r2SCAN+D3(BJ) run on Mg2ZrO4 (Imma) (remark: without LO-TO splitting) finished: maximum zone-center phonon frequency (no LO-TO splitting) = 680 1/cm
vdW-DF2 run on MoSi2 (Cmcm) finished: softest optical mode frequency at q = 0 (negative if unstable) = 122.2 1/cm
r2SCAN+D3(BJ) run on monoclinic Ag₂HgSeSiTe₃ (Cm) finished: computed bandgap = 0.5 eV
HSE06 hybrid DFT run on hexagonal Pt₃Zn (P-6m2) finished: computed bandgap = 0.0 eV
HSE06 hybrid DFT run on rhombohedral AlGaN₂ (R-3m), at 6 GPa finished: computed bandgap = 3.6 eV
PET-OMAD-S (machine-learned potential) run on orthorhombic AlAs₂Ga₂P (Imm2) finished: softest optical mode frequency at q = 0 (negative if unstable) = 67.59 1/cm, average lattice thermal conductivity at 300 K = 23.43 W/m-K, directionally averaged lattice thermal conductivity at 300 K without isotope scattering = 23.77 W/m-K
PET-OMAD-S (machine-learned potential) run on tetragonal Y₂O₂Te (yttrium oxytelluride) (I4/mmm), -0.8% biaxial strain parallel to (110) finished: volume per atom = 18 Å3/atom
HSE06 hybrid DFT run on cubic AlPtSn (F-43m) finished: computed bandgap = 0.0 eV
MACE-MPA-0 (machine-learned potential) run on cubic Ba₂BiO₆Sc (Fm-3m) finished: polycrystalline P-wave velocity = 5.628 km s⁻¹, aggregate shear-wave velocity VS = 3.300 km s⁻¹, Debye temperature (elastic) = 438.8 K
r2SCAN meta-GGA run on orthorhombic B₂InMn₂ (Cmmm) finished: formation energy = 0.0 eV per atom
N12 run on orthorhombic CdCu₂S₂SiTe₂ (Fmm2) finished: formation energy = -0.3 eV per atom
MS-PBEl run on trigonal F₆LiNaZr (P312) finished: volume per atom = 14 Å3/atom
PBEsol+DMFT run on rhombohedral PtRh (R-3m) finished: largest persistent d-electron local moment in the paramagnet = 0.192 Bohr magnetons, maximum short-time (τ = 0) d-shell moment = 1.302 Bohr magnetons, quasiparticle mass renormalisation = 1.155
DFT (PBEsol) run on rhombohedral Au₆Nb₂Ta (R-3m), at 6 GPa finished: volume per atom = 16 Å3/atom
TASK run on rhombohedral GeS₂Sr (R-3m) (remark: doubtful) finished: directional harmonic mean hole mass ⟨1/mh*⟩⁻¹ = 0.551 mₑ
PET-MAD-S 1.6 (machine-learned potential) run on tetragonal BeCdSSe (P-4m2) finished: softest optical mode frequency at q = 0 (negative if unstable) = 49.51 1/cm